First-principles data

When InTe(110) [Fm-3m]/Sr2NI(10-14) [R-3m] is calculated with r2SCAN+rVV10 with HSE06 band edges (remark: this method failed a lab check: a barrier's change between two metals on one substrate), the n-SBH is 2.00 eV and the p-SBH is 0.80 eV.

We ran r2SCAN+rVV10 with HSE06 band edges on TaB2(10-12) [P6/mmm]/CdGeAs2(101) [I-42d] (remark: this method failed a lab check: a barrier's change between two metals on one substrate) and found that its n-SBH is 0.26 eV and its p-SBH is 0.19 eV.

When CuAu3(100) [Pm-3m]/TeO2(100) [P41212] is calculated with r2SCAN+rVV10 with HSE06 band edges (remark: this method failed a lab check: a barrier's change between two metals on one substrate), the n-SBH is 1.84 eV and the p-SBH is 2.28 eV.

We ran r2SCAN+rVV10 with HSE06 band edges on the RuO2(110)–ML h-BN interface and found that its n-SBH is 4.275 eV and its p-SBH is 1.346 eV.

We ran r2SCAN+rVV10 with HSE06 band edges on PrMg(100) [Pm-3m]/SiS2(010) [Ibam] (remark: this method failed a lab check: a barrier's change between two metals on one substrate; 4f levels left out) and found that its n-SBH is 2.09 eV and its p-SBH is 1.79 eV.

When CoAl(110) in contact with Sr-terminated SrZrO3(101) is calculated with r2SCAN+rVV10 with HSE06 band edges, the n-SBH is 1.45 eV.

When Pt(001) in contact with SrF2(111) is calculated with r2SCAN+rVV10 with HSE06 band edges, the n-SBH is 4.53 eV.

When Re in contact with AlAs(001) is calculated with r2SCAN with HSE06 band edges (remark: this method failed a lab check: a barrier's change between two contacts on one III–V crystal; this method failed a lab check: a barrier's change between two nitrides or other such compounds on Si or Ge), the n-SBH is 1.07 eV and the p-SBH is 0.92 eV.

When NiAs in contact with 6H-SiC(0001) is calculated with r2SCAN with HSE06 band edges (remark: this method failed its lab check), the n-SBH is 0.92 eV and the p-SBH is 1.99 eV.

We ran r2SCAN+rVV10 with HSE06 band edges on NdPt2(111) [Fd-3m]/Ta2O5(100) [C2/c] (remark: this method failed a lab check: a barrier's change between two metals on one substrate; 4f levels left out) and found that its n-SBH is 0.53 eV and its p-SBH is 4.16 eV.

When Cu on GaN is measured, the Schottky barrier for electrons is 1.15 eV (n-type, ideality factor 1.04). When Cu(001) in contact with GaN(11−20) is calculated with r2SCAN+rVV10 with HSE06 band edges, the n-SBH is 1.33 eV.

When Zr3In in contact with CdZnTe2(110) is calculated with r2SCAN with HSE06 band edges (remark: this method failed its lab check), the n-SBH is 0.34 eV and the p-SBH is 1.14 eV.

We ran r2SCAN with HSE06 band edges on Mo3Ge on AlN(10-10) (remark: this method failed its lab check) and found that its n-SBH is 2.54 eV and its p-SBH is 3.07 eV.

We ran r2SCAN with hybrid band edges on a film of a-Hf0.8Sc0.2O1.9 on GaN (remark: a learned potential made the glass; this method failed a lab check: barrier for electrons) and found that its conduction-edge offset (insulator relative to the semiconductor) is 1.876 eV.

We ran r2SCAN+rVV10 with HSE06 band edges on Im-3m Mo(100) on R-3m RbLaS2(10-14) (remark: this method failed a lab check: a barrier's change between two metals on one substrate) and found that its n-SBH is 0.41 eV and its p-SBH is 3.02 eV.

When TaN(10-10) [P-6m2]/MgF2(100) [P42/mnm] is calculated with r2SCAN+rVV10 with HSE06 band edges (remark: this method failed a lab check: a barrier's change between two metals on one substrate), the n-SBH is 4.13 eV and the p-SBH is 5.50 eV.

We ran r2SCAN meta-GGA on (0001)-oriented Ti5Si3 contact on (111)-oriented silicon, with nitrogen substituted for silicon at the interface (areal density 1.95 × 10¹⁴ cm⁻²) (remark: another sort of site lies lower; a lone dopant may differ; an idealized interface; this method failed its lab check) and found that its electron Schottky barrier height is 0.42 eV and its φB,p is 0.36 eV.

We ran r2SCAN+rVV10 with HSE06 band edges on Pm-3m RuAl(110) on P42/mnm TiO2(110) (remark: this method failed a lab check: a barrier's change between two metals on one substrate) and found that its n-SBH is 0.53 eV and its p-SBH is 2.84 eV.

When K(110) in contact with GaN(11−20) is calculated with r2SCAN+rVV10 with HSE06 band edges, the n-SBH is 0.63 eV.

When Ti5Si3 in contact with Si(110), with interfacial Er is calculated with r2SCAN with HSE06 band edges (remark: this method failed its lab check; 4f levels left out), the n-SBH is 0.23 eV and the p-SBH is 0.89 eV.

When Nb5Se4(100) [I4/m]/KBr(100) [Fm-3m] is calculated with r2SCAN+rVV10 with HSE06 band edges (remark: this method failed a lab check: a barrier's change between two metals on one substrate), the n-SBH is 1.81 eV and the p-SBH is 3.71 eV.

We ran r2SCAN+rVV10 with HSE06 band edges on K(110) [Im-3m]/GaGeTe(0001) [R-3m] (remark: this method failed a lab check: a barrier's change between two metals on one substrate) and found that its n-SBH is 0.06 eV and its p-SBH is 0.75 eV.

When Pm-3m AuZn(110) on P3121 GeO2(10-10) is calculated with r2SCAN+rVV10 with HSE06 band edges (remark: this method failed a lab check: a barrier's change between two metals on one substrate), the n-SBH is 1.48 eV and the p-SBH is 3.95 eV.

When a film of a-Hf0.8B0.2O1.9 on GaN is calculated with r2SCAN with hybrid band edges (remark: a learned potential made the glass; this method failed a lab check: barrier for electrons), the conduction-edge offset (insulator relative to the semiconductor) is 2.067 eV.

When Ni3Ge in contact with 4H-SiC(000-1) is calculated with r2SCAN with HSE06 band edges (remark: this method failed its lab check), the n-SBH is 0.98 eV and the p-SBH is 2.15 eV.

We ran r2SCAN+rVV10 with HSE06 band edges on YPt2(100) [Fd-3m]/BeAl2O4(101) [Pnma] (remark: this method failed a lab check: a barrier's change between two metals on one substrate) and found that its n-SBH is 4.27 eV and its p-SBH is 4.14 eV.

We ran r2SCAN with HSE06 band edges on Pd3B in contact with AlN(10-10) (remark: this method failed its lab check) and found that its n-SBH is 3.08 eV and its p-SBH is 2.53 eV.

We ran r2SCAN with HSE06 band edges on YRh in contact with AlP(001) (remark: this method failed its lab check) and found that its n-SBH is 0.26 eV and its p-SBH is 1.99 eV.

When Hf3Ge2 on CdS(10-10) is calculated with r2SCAN with HSE06 band edges (remark: this method failed its lab check), the n-SBH is -0.05 eV and the p-SBH is 2.21 eV.

We ran r2SCAN+rVV10 with HSE06 band edges on La(111) on SrHfO3(001) (orthorhombic perovskite structure) and found that its n-SBH is 0.99 eV.

When Pt(111) in contact with Mg-terminated KMgF3(001) is calculated with r2SCAN+rVV10 with HSE06 band edges, the n-SBH is 5.66 eV.

When Ti2AlC(0001) [P63/mmc]/NdScO3(100) [Pnma] is calculated with r2SCAN+rVV10 with HSE06 band edges (remark: this method failed a lab check: a barrier's change between two metals on one substrate; 4f levels left out), the n-SBH is 1.29 eV and the p-SBH is 4.83 eV.